Q: What does r2SCAN meta-GGA give for B<sub>4</sub>PAsSb<sub>2</sub> [Amm2, no. 38]?
A: The lowest zone-center optical phonon frequency (negative if imaginary) is 100.9 cm^-1, the average lattice thermal conductivity at 300 K is 159.9 W m-1 K-1 and the average κ<sub>L</sub> at 300 K (isotopically pure) is 192.1 W m-1 K-1.

Q: What does HSE06+BSE give for SnHfSi2O7 [C2]?
A: The refractive index at λ = 589 nm from the Bethe–Salpeter equation is 2.151.

Q: What does PET-OMat-S (machine-learned potential) give for AgAlTe<sub>2</sub> [P-4m2, no. 115]?
A: The lowest zone-center optical phonon frequency (negative if imaginary) is 41.87 cm^-1.

In experiments on HgTe (zincblende, F-43m) at ambient pressure, the bulk modulus is 43 GPa.
Task: estimate the DFT (PBEsol) result for HgTe [F-43m, no. 216] (at 1 GPa).
Answer: incompressibility 47 GPa

Task: estimate the PET-OMat-S (machine-learned potential) result for YGaSe<sub>2</sub> [R-3m, no. 166] (remark: without LO-TO splitting).
Answer: maximum zone-center phonon frequency (no LO-TO splitting) 196 cm^-1

Q: What does r2SCAN meta-GGA give for Ga<sub>4</sub>AlSb<sub>5</sub> [I-4, no. 82]?
A: The electron effective mass is 0.04 mₑ.

Q: What does r2SCAN meta-GGA give for LaAuSe2 [C2/m] (-3% biaxial strain in the (001) plane)?
A: The lowest zone-center optical phonon frequency (negative if imaginary) is 40.24 cm^-1, the mean electronic dielectric constant ε<sub>∞</sub> is 7.210 and the n<sub>∞</sub> (orientational average) is 2.685.

Task: estimate the DFT-LDA result for Sc<sub>2</sub>Co<sub>3</sub>Ir [R-3m, no. 166] (remark: doubtful: it includes the strain energy of another functional's geometry).
Answer: heat of formation -0.58 eV atom⁻¹

Task: estimate the DFT (PBEsol) result for MgInAlO4 [R3m].
Answer: elastic tensor component C<sub>13</sub> 113.9 GPa, elastic tensor component C<sub>33</sub> 267.6 GPa, elastic tensor component C<sub>44</sub> 69.68 GPa, Poisson's ratio (Hill) 0.322, longitudinal sound speed in the polycrystalline material 7.243 km/s and S-wave velocity of the polycrystalline material 3.714 km/s

Q: What does PET-OMAD-S (machine-learned potential) give for Cu<sub>3</sub>Si<sub>2</sub> [C2/m, no. 12]?
A: The lowest zone-center optical phonon frequency (negative if imaginary) is 128.7 cm^-1.

Q: What does optB88-vdW give for SiGe<sub>7</sub> [Pmm2, no. 25] (remark: doubtful: it includes the strain energy of another functional's geometry)?
A: The heat of formation is 0.03 eV atom⁻¹.

Task: estimate the DFT (PBEsol) result for AgIrS2 [R-3m].
Answer: lowest zone-center optical phonon frequency (negative if imaginary) 68.11 cm^-1